Calculated properties

Ba4O3F in Pm-3m; DFT (r2SCAN); formation energy from the elements: -2.77 eV per atom
PmSmY₂N₄ in P2/m; DFT (r2SCAN); formation energy from the elements: -1.82 eV per atom
PbEu2SnTe4 in P4/mmm; r²SCAN+rVV10; theoretical energy band gap: 0.17 eV
FeRuIrSi in F4̄3m; DFT (r2SCAN); ε″ (interband, 3 eV): 26; ε″ (interband, 5 eV): 11
BaCu₅In₂ in Immm; DFT (r2SCAN); (ρλ)_max (worst transport axis): 17.0 ×10⁻¹⁶ Ω m²
Ba₂Pt₂In in Immm; DFT (r2SCAN); shortest Pt–In bond length: 2.80 Å; shortest Ba–Pt bond length: 3.35 Å
KCuTiSeS₂ in P2₁/m; DFT (r2SCAN); unscreened plasma frequency: 0.35 eV; √⟨v_F²⟩: 1.28 ×10⁵ m/s; λ × ρ0: 566 ×10⁻¹⁶ Ω m²; ħω_p,min: 0.12 eV; max. plasma freq.: 0.53 eV; resistivity–mean free path product along the best axis: 268 ×10⁻¹⁶ Ω m²
HfNi₄Au in F4̄3m; DFT (r2SCAN); average Bader charge of Hf: 1.82 e; average Bader charge of Ni: -0.27 e; average Bader charge of Au: -0.74 e
Ta₁₁Nb in Cmmm; DFT (r2SCAN); formation energy from the elements: 0.00 eV per atom
C6H14N2O9 in C2/c; r²SCAN+rVV10; shortest H–O bond length: 0.98 Å; shortest H–N bond length: 1.03 Å; shortest C–H bond length: 1.09 Å; shortest C–O bond length: 1.21 Å
ScCo₃C in Pm3̄m; DFT (r2SCAN); partial DOS of Sc 3d states at EF per eV and Sc atom: 0.23; partial DOS of Co 3d states at EF per eV and Co atom: 0.49; partial DOS of C 2p states at EF per eV and C atom: 0.29
CaLa9Cr5Ti5O30 in P1; r²SCAN+U; theoretical Eg^dir: 0.99 eV